DFT results

crystal  symmetry  system  measured  theory  remark  result
Mg2CdZnO4  R-3m, rhombohedral  neutral vacant Cd site, 32-atom cell  -  GGA-PBEsol  -  mean outward shift of the defect site's first shell of neighbours 0.069 Å; largest shift of a host atom 0.101 Å
Cd2ZnS2Se(010) slab  Cm, monoclinic  6.0 Å film  -  LDA  -  electron affinity 4.22 eV
HfNiSi2(100) slab  Pmn21, orthorhombic  3.8 Å film  -  r²SCAN  -  density of states within about 0.2 eV of the Fermi level 0.355 states/eV per atom
AuIn2Sb2  P2/c  -  -  PET-OMAD-S (machine-learned potential)  -  formation energy -0.05 eV/atom
Al4PAs2Sb  Pm  Te substituting for Sb, 1 in 4  -  GGA-PBEsol  -  lattice constant a 6.633 Å; lattice constant b 4.053 Å; lattice constant c 7.059 Å; mean distance from the doped site to its 4 nearest neighbours 2.703 Å; change in volume per atom 0.128 %
CoPd(001) slab  C2/m, monoclinic  17.5 Å film  -  BLYP  -  density of states within about 0.2 eV of the Fermi level 1.216 states/eV per atom; spin polarisation near the Fermi level -78.56 %; largest spin moment on one atom 1.934 μB
C54-TiSi2(001) slab  -  6.4 Å film  bulk TiSi2 (face-centred orthorhombic, Fddd): band gap 0 eV (a metal, no gap)  revPBE  -  theoretical band gap 0.00 eV
WGeSi  I4mm, tetragonal  -  -  PET-MAD-S 1.6 (machine-learned potential)  -  bulk modulus 189 GPa
In2GaAlO6  R3, rhombohedral  neutral vacant Ga site, 40-atom cell  -  GGA-PBE  -  net spin moment of the cell 2.999 μB; largest spin moment on one atom 0.410 μB
In2GaSe2S  -  free-standing 2D crystal  -  GGA-PBEsol  doubtful: it includes the strain energy of another functional's geometry  energy of mixing from In2GaSe3 and In2GaS3 as such sheets 0.739 meV/atom
SrRuO3(100) slab  Pnma, orthorhombic  11.0 Å film  SrRuO3 (perovskite, Pnma): work function 5.2 eV  GGA-PBE  -  work function 4.61 eV
GaAlNAs  R3m  neutral N vacancy, 28-atom cell, from the pure elements  -  GGA-PBEsol  -  formation energy 0.83 eV
cotunnite (PbCl2)  Pnma, orthorhombic  (010) slab, 9.0 Å film  bulk PbCl2 (orthorhombic, Pnma): band gap 4.86 eV (5 K, from n=1 and n=2 excitons, assumed hydrogenic, exciton series)  GGA-PBEsol  -  theoretical smallest direct gap 3.484 eV
GaAl3B2N6  Cm  -  -  GGA-PBEsol  -  electron effective mass 0.42 m_e
ordered Ga0.75Al0.25N  C2/m, monoclinic  -  -  PET-OMat-S (machine-learned potential)  -  formation energy -0.33 eV/atom
Ag(111) slab  Fm-3m, cubic  16.4 Å film  -  GGA-PBEsol  -  density of states within about 0.2 eV of the Fermi level 0.283 states/eV per atom